Within harmonic transition-state theory on rev-vdW-DF2, CH3OH(a) → CH3O(a) + H(a) on the Al-terminated (001) face of θ-CuAl2 (remark: this method missed its lab check on barriers) is found to have a log10 of the rate constant of the forward reaction in s⁻¹ at 200 °C of 11.3, a log10 of the rate constant of the forward reaction in s⁻¹ at 300 °C of 11.6, a log10 of the rate constant of the forward reaction in s⁻¹ at 400 °C of 11.8, a log10 of the reverse rate constant in s⁻¹ at 300 °C, per site at unit coverages of 2.2 and a log10 of the reaction probability per gas-surface collision at 300 °C of 0.0.